First-principles data

[r2SCAN+rVV10] C4H12Cl4FeP (P63mc): total magnetic moment per atom = 0.00 Bohr magnetons per atom
[r2SCAN] TiV2Au (Ama2): total magnetic moment per atom = 0.00 Bohr magnetons per atom
[r2SCAN+rVV10] Cs₃Eu₄Cl₁₂ (Im3̄, #204): total magnetic moment per atom = 1.42 Bohr magnetons per atom
[r2SCAN] La₂CuAl (P2₁/m, #11): total magnetic moment per atom = 0.00 Bohr magnetons per atom
[r2SCAN] Sr₂Mn₂OSe₂F₂ (I4/mmm, #139): total magnetic moment per atom = 0.00 Bohr magnetons per atom
[r2SCAN+rVV10] Cs₂LiEuI₆ (Fm3̄m, #225): total magnetic moment per atom = 0.60 Bohr magnetons per atom
[r2SCAN+U] defect antifluorite Li₆CoO₄: total magnetic moment per atom = 0.00 Bohr magnetons per atom
[r2SCAN] YPd₂F₈ (C2/m, #12): total magnetic moment per atom = 0.00 Bohr magnetons per atom